Calculated properties

r²SCAN+rVV10 gives monoclinic niobium oxide diiodide (space group C2) a net magnetic moment μ of 0.00 Bohr magnetons per atom.
hybrid DFT (HSE06) predicts that rhombohedral Tl₄Zr₃Se₈ (space group R3̄m) has a calculated band gap of 0.13 eV.
Boltzmann equation in PET-MAD, on a structure that the potential relaxed and DFT didn't predicts that KCaBr3 (space group Pnma) (temperature: 300) has a ratio of coherences' conductivity κC to total lattice thermal conductivity at 300 K (Boltzmann equation, machine-learned force field) of 33.62 %, a fractional four-phonon scattering rate Γ4/Γ_tot of heat-carrying phonons at 300 K from the Boltzmann transport equation (BTE) using an ML interatomic potential of 21.2 %, a phonon MFP at 50% of cumulative κL at 300 K from the Boltzmann transport equation with an MLIP of 3.2 nm, an a-axis lattice thermal conductivity at 300 K (BTE, machine-learned potential) of 0.65 W/mK, a κph,b (300 K, MLIP + BTE) of 0.70 W/mK and a c-axis lattice thermal conductivity at 300 K from the Boltzmann transport equation with a machine-learned potential of 0.56 W/mK.
DFT (r2SCAN) predicts that triclinic barium germanate (space group P1̄) has a shear elastic modulus of 25 GPa and a Young's modulus of 65 GPa.